Compound; Space group; Case; Method; Remark; Result
KRb3Cl4F4; Amm2, no. 38; applied [001]–[100] shear of +1.8%; vdW-DF-C09; -; "E_strain 0.107 meV per atom; τ 0.086 GPa"
ordered Hf0.75Ti0.25O2; C2/m, no. 12; under biaxial strain of -2.4% in the (001) plane; DFT (PBEsol); without LO-TO splitting; ω_max(Γ) 805 1/cm
ScTaAg8; P4/m; -; DFT (PBEsol); -; mean atomic volume 16.9 Å3/atom
Hf3SnSe6Te2; P2/m, no. 10; -; r2SCAN+D3(BJ); -; N(E) within ~0.4 eV of EF 0.149 states/eV per atom